Crystal  Symmetry  System  Theory  Result  experimental value
SiGe3  R3m  +3% biaxial strain in the (0001) plane  DFT (r2SCAN)  cell parameter a 4.085 Å; c-axis lattice parameter 38.49 Å; density 4.406 g cm⁻³; avg. NN distance r_NN 2.435 Å; shortest bond length from Ge to its first coordination sphere 2.403 Å; first-shell Ge bond distance (max.) 2.490 Å  -
ordered Hf0.5Ti0.5Se2  P2/m  -  r2SCAN+D3(BJ)  cell parameter a 6.114 Å; unit-cell edge length b 3.653 Å; c-axis lattice parameter 6.327 Å; density 6.372 g cm⁻³; avg. NN distance r_NN 2.585 Å; conventional unit-cell parameter β 90.04 deg  -
purple plague (AuAl2)  Fm-3m  -0.5% biaxial strain in the (111) plane  DFT (r2SCAN)  cell parameter a 6.000 Å; density 7.716 g cm⁻³; avg. NN distance r_NN 2.596 Å; shortest bond length from Al to its first coordination sphere 2.596 Å; first-shell Al bond distance (max.) 2.604 Å; perpendicular strain ε_⊥ along the (111) normal 0.490 %  unstrained AuAl2 (C1 (fluorite or antifluorite type), Fm-3m): a = 5.99 Å; unstrained AuAl2 (fcc, Fm-3m): density 7.71 g/cm³ (X-ray density from lattice constant)
C15 Co2Nb  -  +1% uniaxial strain along [111]  DFT (r2SCAN)  cell parameter a 6.685 Å; density 9.373 g cm⁻³; avg. NN distance r_NN 2.493 Å; shortest bond length from Nb to its first coordination sphere 2.762 Å; first-shell Nb bond distance (max.) 2.907 Å; mean lateral strain ε_lat -0.258 %  unstrained Co2Nb (C15, Fd-3m): a = 6.773 Å (298 K)
intermetallic NiIn2  Fm-3m  -  DFT (r2SCAN)  cell parameter a 6.165 Å; density 8.173 g cm⁻³; avg. NN distance r_NN 2.670 Å; mean In–neighbor distance (4 nearest neighbors) 2.670 Å  -
1T-palladium disulfide  -  -  r2SCAN+D3(BJ)  cell parameter a 3.556 Å; c-axis lattice parameter 4.766 Å; density 5.428 g cm⁻³; avg. NN distance r_NN 2.392 Å; mean S–neighbor distance (3 nearest neighbors) 2.392 Å  PdS2 (Pbca): density 4.91 g/cm³
intermetallic OsGa3  P4_2/mnm  -  DFT (r2SCAN)  cell parameter a 6.483 Å; c-axis lattice parameter 6.788 Å; density 9.298 g cm⁻³; avg. NN distance r_NN 2.454 Å  -
ordered InP0.2Sb0.8  R3m  +3% biaxial strain in the (0001) plane  DFT (r2SCAN)  cell parameter a 4.684 Å; c-axis lattice parameter 54.77 Å; density 5.228 g cm⁻³; avg. NN distance r_NN 2.779 Å; shortest bond length from In to its first coordination sphere 2.568 Å; first-shell In bond distance (max.) 2.859 Å  -